DFT results

An ordered monolayer of the phosphonic acid C6H6F9O3P (R-PO(OH)2 → RPO3H* + ½ H2, R = 1H,1H,2H,2H-perfluorohexyl) on unmodified ruthenium (0001) (2.65 molecules/nm², 1 per cell) was studied in r²SCAN+rVV10 on rev-vdW-DF2 geometries (remark: not checked against measurements), where its SAM formation energy per molecule vs the unfunctionalized surface and gas-phase precursor (negative if exothermic) equals -2.59 eV and its work function of the unfunctionalized surface equals 5.18 eV. Within rev-vdW-DF2, an ordered monolayer of the sulfonic acid C18H38O3S (R-SO3H → RSO3* + H*, R = octadecyl, H* on a surface anion) on clean alpha-Al₂O₃ (11̄02) (2.74 molecules/nm², 2 per cell) (remark: not checked against measurements) is found to have a SAM formation energy per molecule vs the unfunctionalized surface and gas-phase precursor (negative if exothermic) of -4.69 eV and a ΔE_rxn per unit area (vs uncoated surface + gas, negative if exothermic) of -12.8 eV/nm². An ordered monolayer of the phosphonic acid C11H26NO3P (R-PO(OH)2 → RPO3H* + ½ H2, R = 11-aminoundecyl) on pristine RuAl(110) (3.19 molecules/nm², 2 per cell) was studied in optB88-vdW on rev-vdW-DF2 geometries (remark: not checked against measurements; r2SCAN+rVV10's magnetism here may be an artefact), where its SAM formation energy per molecule vs the unfunctionalized surface and gas-phase precursor (negative if exothermic) equals -3.45 eV. An ordered monolayer of the carboxylic acid C12H25NO2 (R-COOH → RCOO* + H*, R = 11-aminoundecyl, H* on a surface anion) on rutile SnO₂, clean (110) surface (4.66 molecules/nm², 2 per cell) was studied in optB88-vdW on rev-vdW-DF2 geometries (remark: not checked against measurements; sensitive to the slab's thickness; not every molecule is bonded to the surface; protons moved, so the layer isn't quite the equation's product), where its SAM formation energy per molecule vs the unfunctionalized surface and gas-phase precursor (negative if exothermic) equals -3.28 eV. An ordered monolayer of the phosphonic acid C6H6F9O3P (R-PO(OH)2 → RPO3H* + ½ H2, R = 1H,1H,2H,2H-perfluorohexyl) on unmodified rhodium (111) (2.3 molecules/nm², 1 per cell) was studied in rev-vdW-DF2 (remark: not checked against measurements), where its SAM formation energy per molecule vs the unfunctionalized surface and gas-phase precursor (negative if exothermic) equals -1.50 eV, its ΔE_rxn per unit area (vs uncoated surface + gas, negative if exothermic) equals -3.4 eV/nm² and its work function of the unfunctionalized surface equals 5.46 eV. An ordered monolayer of the carboxylic acid C13H23F3O2 (R-COOH → RCOO* + ½ H2, R = 12,12,12-trifluorododecyl) on pristine NiAl(110) (3.46 molecules/nm², 2 per cell) was studied in rev-vdW-DF2 (remark: not checked against measurements), where its SAM formation energy per molecule vs the unfunctionalized surface and gas-phase precursor (negative if exothermic) equals -2.46 eV, its ΔE_rxn per unit area (vs uncoated surface + gas, negative if exothermic) equals -8.5 eV/nm² and its work function of the unfunctionalized surface equals 4.89 eV. An ordered monolayer of the alcohol C18H38O (R-OH → RO* + ½ H2, R = octadecyl) on bare Ir(111) (5.24 molecules per nm², 1 per cell) was studied in r²SCAN+rVV10 on rev-vdW-DF2 geometries (remark: not checked against measurements; a thicker slab probably binds a little more strongly), where its SAM formation energy per molecule vs the unfunctionalized surface and gas-phase precursor (negative if exothermic) equals -1.36 eV. An ordered monolayer of the alkyne C20H38 (R-C≡CH → RCC* + ½ H2, R = octadecyl) on unmodified cobalt (0001) (5.44 molecules/nm², 2 per cell) was studied in r²SCAN+rVV10 on rev-vdW-DF2 geometries (remark: not checked against measurements), where its SAM formation energy per molecule vs the unfunctionalized surface and gas-phase precursor (negative if exothermic) equals -3.24 eV and its work function of the unfunctionalized surface equals 5.12 eV.